Computed values

Compound	Symmetry	Case	Functional	Remark	Result
amorphous indium gallium oxide with an atomic In:Ga ratio of 2:1	-	O atom (neighbours In at 2.06 Å (which has 4 O), In at 2.06 Å (4 O), In at 2.39 Å (6 O); 3.32 Å from the defect) at interstitial H (charge -1; as H on metal; nearest metals Ga at 1.8 Å, In at 1.8 Å, In at 2.9 Å, Ga at 3.0 Å and Ga at 3.3 Å)	LAK on r2SCAN geometries	such values missed their lab check; a learned potential made the glass; usually not the lowest form at this charge	quadrupole coupling C_Q of ¹⁷O 5.54 MHz; field-gradient asymmetry η 0.73
gaseous AlHF2⁻	-	doublet, anion of: difluorohydridoaluminium	ωB97X-D3(BJ)	-	harmonic wavenumber (mode 1 of 6 in ascending order) 243 cm-1; harmonic wavenumber (mode 2 of 6 in ascending order) 592 cm-1; harmonic wavenumber (mode 3 of 6 in ascending order) 605 cm-1; harmonic wavenumber (mode 4 of 6 in ascending order) 652 cm-1; harmonic wavenumber (mode 5 of 6 in ascending order) 727 cm-1; harmonic wavenumber (mode 6 of 6 in ascending order) 1675 cm-1
MoO2(acac)2 adsorbed on Mo(110) precovered with 4.6 H per nm²	-	1.75 nm² cell, acac: acetylacetonate	rev-vdW-DF2	this method missed its lab check on clean surfaces; an adsorbed state may be short-lived	adsorption energy (negative if bound) -5.85 eV; change in adsorption energy from the clean surface (positive if weaker) 0.15 eV
bare α-quartz SiO2(0001), closed by siloxane bridges	-	recoil ejection of O from the surface, kick along the outward normal to the O atom, which has 2 O-Si bonds to the surface and is outermost, 1.44 nm² cell at 0 K	r2SCAN+rVV10 on r2SCAN geometries	not checked against measurements	frozen-atom removal energy (to take neutral O far away with every atom frozen) 9.10 eV
OH⁻-induced splitting of In(OH)2(H2O)-AsH2 (InAs model cluster) at its In–As bond under aqueous conditions	-	3 further explicit waters, etchant at 1 mol/L, hydrolysis	r2SCAN-D4/SMD//B3LYP-D4	this method missed its lab check; includes the metal's uptake of water; the metal may hold too few waters	Gibbs energy of the reactant complex relative to the separated reactants (25 °C) -42.3 kJ/mol; Gibbs energy of the intermediate relative to the separated reactants (with the bond broken and no new group other than water on the metal, 25 °C) 55.2 kJ/mol; Gibbs energy of the second transition state relative to the separated reactants (H transfer, 25 °C) 57.1 kJ/mol; Gibbs energy of the product complex relative to the separated reactants (25 °C) 11.0 kJ/mol
dissociation of adsorbed AlH2 into adsorbed AlH and H on Ru(0001)	-	-	r2SCAN+rVV10//rev-vdW-DF2	the same calculation in rev-vdW-DF2 missed its lab check	activation barrier from the adsorbed reactant 0.08 eV
gas-phase ion-pair formation e⁻ + BHEt → BH⁻ + C2H5⁺ + e⁻	-	-	CCSD(T)//ωB97X-D3(BJ)	not checked against measurements	thermochemical threshold energy at 0 K 11.28 eV
3C-silicon carbide	F-43m	point defect Li_i, charge +1, no free-carrier scattering, 1e20 defects/cm³	PBEsol (partly with r2SCAN force constants) + T-matrix and Boltzmann transport	the same calculation in r2SCAN missed its lab check on dopants that give free carriers; the defect's scattering is probably a little low; may not be converged in the phonon mesh	reduction of the lattice thermal conductivity at 300 K 24 %; added thermal resistivity at 300 K 0.64 m K/kW
baddeleyite (zirconium oxide)	-	point defect N_O, charge -1, on the O site with 4 Zr at 2.15 to 2.27 Å, atom: Zr with 6 O at 2.07 to 2.28 Å and 1 N at 2.13 Å, 2.1 Å from the defect	r2SCAN meta-GGA	-	Bader charge of Zr (ground state) 2.60 e; change in the Bader charge of Zr (from the perfect crystal) -0.06 e
bare Rh(111)	-	C atom (bonded to 3 H and C; C-C 1.50 Å) of intact adsorbed acetylacetone (enol), coverage 1.01 per nm²	PBEsol ΔSCF on r2SCAN+rVV10 geometries	not checked against measurements	core-level C 1s binding-energy shift (relative to C bonded to 3 H and C in gaseous Hacac, 1.49 Å from its heavy neighbour, after adding the adsorbate-free surface's work function) -1.51 eV
gaseous CH2Cl2	-	name: dichloromethane	r2SCAN-D4//ωB97X-D3(BJ)	this method's mean absolute error is over its lab check's limit	vertical ionization energy 10.84 eV
Ru2Si	Pnma	point defect Si_i	r2SCAN + dilute-defect thermodynamics	not checked against measurements; a host atom left its site as it relaxed; may depend on the cell's size	effective formation energy at low temperature (stoichiometric crystal) 3.09 eV
HfBr3 adsorbed on Si-terminated HfSi(210) (axes b < c < a)	-	-	r2SCAN+rVV10//rev-vdW-DF2	the same calculation in rev-vdW-DF2 missed its lab check on binding energies	harmonic free energy of adsorption at 10 Pa (200 °C) -2.71 eV; harmonic free energy of adsorption at 10 Pa (300 °C) -2.43 eV; harmonic free energy of adsorption at 10 Pa (400 °C) -2.15 eV
a-InGaZnO (In:Ga:Zn = 3:2:1)	-	O atom (of a hydroxyl; neighbours Ga at 2.05 Å (which has 6 O), In at 2.26 Å (5 O), In at 2.54 Å (5 O); H at 0.984 Å; 0.98 Å from the defect) at interstitial H (charge +1; as a hydroxyl; nearest metals Ga at 2.4 Å, In at 2.6 Å, Zn at 2.6 Å, Ga at 2.8 Å and In at 3.1 Å)	LAK ΔSCF on r2SCAN geometries	a learned potential made the glass; without the cell's charged background, about 0.2 eV higher per unit of positive charge	core-level O 1s binding-energy shift (relative to its element's mean in the defect-free film) 1.35 eV
a-InGaZnO (In:Ga:Zn = 3:1:2)	-	In atom (neighbours O at 2.16, 2.18, 2.19, 2.21, 2.29 and 2.36 Å; nearest metal In at 3.32 Å; 5.32 Å from the defect) at an O vacancy (charge +1; the missing O was bonded to 1 In and 2 Zn; nearest metals In at 2.0 Å, Zn at 2.1 Å, Zn at 2.2 Å, In at 3.3 Å and Ga at 3.5 Å)	r2SCAN meta-GGA	not checked against measurements; a learned potential made the glass; this method's Ga and In couplings were 30 to 70% too small in two measured radicals; the isotropic part lacks core polarization; this form is never the stable one in HSE06	isotropic ¹¹⁵In hyperfine coupling 48.6 MHz; principal ¹¹⁵In hyperfine value (smallest in size) 47.8 MHz; principal ¹¹⁵In hyperfine value (middle in size) 48.1 MHz; principal ¹¹⁵In hyperfine value (largest in size) 50.0 MHz
hydroxylated monoclinic HfO2(-111), with 2.3 terminal OH and 2.3 bridging OH per nm²	-	Si atom (bonded to N and 3 C; one of 2 alike) of intact adsorbed SiMe3(NHSiMe3), coverage 0.76 per nm²	HSE06 ΔSCF on r2SCAN+rVV10 geometries	its lab check passed, but had no case like this	core-level Si 2p3/2 binding energy (from the vacuum level of the adsorbate-free surface, calibrated to one measured line) 105.88 eV
one zirconium atom on free-standing monolayer 1H-MoS2 with a vacancy of one molybdenum and all its six sulfur neighbours	-	-	RPBE on r2SCAN+rVV10 geometries	not checked against measurements; the saddle is unconfirmed; may not be converged; the empty opening is metastable; leaving the opening costs more	barrier to pass through the sheet from where it lands 0.41 eV
Si0.5Ge0.5(100)-(2×1) with one H per dimer atom	-	etch step (*Ge)GeH3 + H(g) → *Ge• + GeH4(g) (H• breaking the last Ge-Ge back bond; once the site has reacted with 2 H2), 1.22 nm² cell	r2SCAN+rVV10	this method missed its lab check on barriers; no saddle was found; one random arrangement of the alloy; semilocal DFT tends to lower or remove radicals' barriers	activation barrier (from the start of the path) 0.00 eV
gaseous ZrCpCl3	-	10 Pa in 100 Pa of N2	unimolecular rate theory on ωB97M(2)//PBE0-D3(BJ)	the same calculation in ωB97M-V missed its lab check on main-group rates	log10 of an upper bound on the total one-step unimolecular decomposition rate in s⁻¹ (100 °C) -40.1; log10 of an upper bound on the total one-step unimolecular decomposition rate in s⁻¹ (200 °C) -27.6; log10 of an upper bound on the total one-step unimolecular decomposition rate in s⁻¹ (300 °C) -19.5; log10 of an upper bound on the total one-step unimolecular decomposition rate in s⁻¹ (400 °C) -13.8; temperature at which an upper bound on the total one-step unimolecular decomposition rate reaches 0.01 s⁻¹ 785 °C
the aqueous equilibrium [Ba(H2O)9]²⁺ + C6H4O2²⁻ ⇌ [Ba(C6H4O2)(H2O)8] + H2O	-	ligand, in any protonation state: catecholate	LC-ωPBE-D3(BJ)/SMD//B3LYP-D4 with no outer waters	the same calculation in ωB97M-V/SMD missed its lab check; the method's mean absolute error on like measurements is 8.8 log units	log10 of the binding constant at 25 °C 11.4
hydrogenated amorphous silicon carbonitride (a-SiCN:H, 21 at.% H, Si46N32C26H28 cell)	-	reaction Si-C + HF → Si-F + H-C of one molecule with one Si-C bond, at one 1.88 Å bond picked as typical, with the attacked Si bonded to 4 C, and the leaving C to 1 H and 3 Si at angles of 92°, 113° and 137° to the bond	r2SCAN+rVV10	barely checked against measurements; the glass is a bond-switching model; this glass's gap and easiest reactions may be those of defects; probably about 0.2 eV too low, to judge by coupled cluster on molecules; the highest of 2 saddles	transition-state energy (relative to the free gas and the empty glass) 0.84 eV; activation barrier (from the molecule's lowest state beside the bond) 0.99 eV
Cu3Al	Pmmn	0.2 at.% excess Al, with the a axis shorter than b	RPBE + dilute-defect thermodynamics	the same calculation in r2SCAN missed its lab check on diffusion in compounds; a lower path may exist	effective activation energy at 300 °C of diffusion by the Al antisite-vacancy pair, formation plus migration (along b) 1.53 eV; effective activation energy at 300 °C of diffusion by the divacancy, formation plus migration (along b) 2.98 eV
β-Si3N4(0001) with 6.0 Si-H and 6.0 NH per nm²	-	band of the bend of SiH bonded to three N (the lower in wavenumber of 2 such; 15 modes per cell), 1.5 nm² cell	r2SCAN+rVV10	such values missed their lab check in r2SCAN+rVV10	harmonic wavenumber of the band's lowest mode 831 cm-1; harmonic wavenumber of the band's highest mode 889 cm-1; harmonic wavenumber (as seen by a field normal to the surface) 831 cm-1; harmonic wavenumber (as seen by a field parallel to the surface) 857 cm-1
the reaction CH3CH2CH2* → CH3CH2CH* + H* on Ni-terminated δ-Ni2Si(100) (axes b < a < c)	-	-	harmonic transition-state theory on r2SCAN+rVV10//rev-vdW-DF2	the same calculation in rev-vdW-DF2 missed its lab check on barriers	log10 of the forward rate constant in s⁻¹ (200 °C) 7.2; log10 of the forward rate constant in s⁻¹ (300 °C) 8.2; log10 of the forward rate constant in s⁻¹ (400 °C) 9.0; log10 of the backward rate constant in s⁻¹ (300 °C, per site at unit coverages) 10.4
aqueous [CoF(H2O)5]⁺	-	octahedral, quartet	B3LYP-D4/C-PCM with no outer waters	-	bond length from Co to F 1.948 Å; shortest bond length from Co to water 2.138 Å; longest bond length from Co to water 2.162 Å
m-ZrO2(010) with TiN(001) top and bottom electrodes and 5.5 additional O atoms per nm²	-	N atom (bonded to 5 Ti at 2.01 to 2.40 Å and 1 La at 3.01 Å; bonded to the added La; in the electrode's outer plane) at La on Zr's site (2.8 Å into the monoclinic ZrO2(010) from the electrode's outer plane) in a stack	LAK ΔSCF on r2SCAN geometries	atoms' shifts narrowly missed their lab check; one small model of the interface; includes a wider rearrangement of the stack	core-level N 1s binding energy (from the Fermi level, calibrated to one measured line) 396.20 eV; core-level N 1s binding-energy shift (relative to the mean line inside the electrode without the defect) -0.91 eV
Ca-doped polar orthorhombic HfO2 (Pca2₁) with Ca on 3.12% of cation sites and charge-compensating vacancies on 1.56% of O sites	-	(001) film at -2% biaxial strain, one quasi-random Hf31CaO63 cell, uniform polarization reversal with oxygen crossing the cation planes, through Pbcm	HSE06 on r2SCAN+rVV10 geometries	-	calculated band gap (at the transition state) 4.82 eV
N in place of one Al atom 2.9 Å below the Al-terminated NiAl(100) surface	-	N relaxes off the site	rev-vdW-DF2	run without spin, though it may be magnetic; a host atom moved far off its site; metastable, as a structure with a displaced host atom lies lower	height of N above the clean surface's top atoms -2.51 Å; displacement of N from the lattice site 1.98 Å; distance from N to the nearest Al 1.94 Å; distance from N to the nearest Ni 1.96 Å; Bader charge of N -2.09 e; largest displacement of a host atom 1.40 Å
a-InGaZnO (In:Ga:Zn = 5:1:3)	-	O atom (bonded to 1 In and 2 Zn; to 1 In and 3 Zn without the defect; 3.13 Å from the defect) at interstitial H (charge -1; as H on metal; nearest metals Zn at 1.7 Å, In at 2.0 Å, In at 3.0 Å, Zn at 3.1 Å and In at 3.5 Å)	r2SCAN meta-GGA	such values missed their lab check; a learned potential made the glass; usually not the lowest form at this charge	quadrupole coupling C_Q of ¹⁷O 2.77 MHz; field-gradient asymmetry η 0.50
gas-phase ligand exchange Ru(C2H5)Cp(CO)2 + SiH3N(CH3)2 → Ru(N(CH3)2)Cp(CO)2 + SiH3CH2CH3	-	-	PBE0-D3(BJ)//ωB97X-D3(BJ)	not checked against measurements; part of the path wasn't followed, so the barrier may be higher	transition-state enthalpy at 298 K (relative to the separated reactants, singlet path) 233.8 kJ/mol
a-InGaZnO (In:Ga:Zn = 2:1:1)	-	O atom (bonded to 2 In and 1 Ga; 2.77 Å from the defect) at interstitial H (charge -1; as H on metal; nearest metals Zn at 1.6 Å, In at 2.1 Å, Ga at 2.7 Å, Zn at 2.8 Å and In at 3.2 Å)	LAK on r2SCAN geometries	such values missed their lab check; a learned potential made the glass; usually not the lowest form at this charge	quadrupole coupling C_Q of ¹⁷O 3.90 MHz
H-terminated Si(111) with one H per top-layer Si atom	-	etch step (*Si)3SiH + Br2(g) → (*Si)2SiHBr + *SiBr (Br2 breaking the Si-Si back bond), 1.15 nm² cell	transition-state theory on r2SCAN+rVV10	this method missed its lab check on barriers; a lower path may exist	log10 of the rate of crossing the barrier in s⁻¹ (from the gas at 1 Torr, per free site, 25 °C) -9.2; log10 of the rate of crossing the barrier in s⁻¹ (from the gas at 1 Torr, per free site, 250 °C) -4.3; log10 of the rate of crossing the barrier in s⁻¹ (from the gas at 1 Torr, per free site, 600 °C) -1.6; log10 of the rate constant of crossing the barrier in s⁻¹ (from the adsorbed state, 25 °C) -3.3; log10 of the rate constant of crossing the barrier in s⁻¹ (from the adsorbed state, 250 °C) 3.5; log10 of the rate constant of crossing the barrier in s⁻¹ (from the adsorbed state, 600 °C) 7.0